{"formula": "La2Au2Zn4InGa", "sg": "C222", "xc": "HSE", "volume [Å³/atom]": 21.1}
{"formula": "SnZn3Se3Te", "sg": "P3m1", "xc": "DFT-LDA", "volume [Å³/atom]": 25.1}
{"formula": "TiTa2Nb3", "sg": "P4/mmm", "case": "+1.5% uniaxial strain along [110]", "xc": "HSE", "volume [Å³/atom]": 17.8}
{"formula": "Eu2PdPtGe6", "sg": "Amm2", "xc": "r²SCAN", "volume [Å³/atom]": 20.1}